Calculated properties

The reaction SnCl4(g) + H* → SnCl3* + HCl(g) (exchange with a surface group; the two bonds swap partners) at a surface Si atom on H/Si(001)-(2×1) (in-plane supercell area 2.36 nm²) was studied in r2SCAN+rVV10 (remark: other bonds change too), where its r(Sn-Si), bond formed, in the product geometry equals 2.58 angstrom.